{"formula": "SiGe", "sg": "R3m", "case": "neutral Si vacancy (site 8 of 8), Si-rich case, periodic cell with 48 atoms", "xc": "LDA", "remark": "doubtful: it includes the strain energy of another functional's geometry", "defect formation energy [eV]": 2.5}
{"formula": "stannite copper zinc germanium selenide", "sg": "I-42m", "case": "substitutional As impurity at the Cu site, 1/8 substitution", "xc": "r2SCAN", "cell length a [angstrom]": 5.647, "lattice constant c [angstrom]": 11.39, "mean dopant–neighbour distance over the 4 closest atoms [angstrom]": 2.617, "volume change per atom [%]": 4.246}
{"formula": "Li2CdGeO4", "sg": "Pmn21", "xc": "LAK", "optical reflectance for 589 nm light [%]": 8.513, "589 nm refractive index": 1.824, "imaginary part of the refractive index at 589 nm": 0.000, "193 nm refractive index": 1.816, "imaginary part of the refractive index at 193 nm": 0.686}
{"formula": "TaWN(100) slab", "sg": "P4/nmm", "case": "4.6 Å thick film", "xc": "HSE06", "N(E) within ~0.2 eV of EF [states/eV per atom]": 0.468}
{"formula": "HfRuSb(110) slab", "sg": "F-43m", "case": "17.7 Å thick film", "xc": "PBEsol", "vacuum work function [eV]": 4.1}
{"formula": "hafnium pyrovanadate", "sg": "Pa-3", "case": "substitutional C impurity at the O site (next to 2 V), 1/28 substitution", "xc": "PBEsol", "substitutional energy [eV]": 7.9}
{"formula": "Pb3ZnSTe3", "sg": "Amm2", "xc": "PET-OMAD-S (machine-learned potential)", "formation energy from the elements [eV per atom]": -0.3}
{"formula": "Pd7CuP2(100) slab", "sg": "I4/mmm", "case": "3.9 Å thick film", "xc": "PBEsol", "remark": "doubtful", "N(E) within ~0.2 eV of EF [states/eV per atom]": 0.373}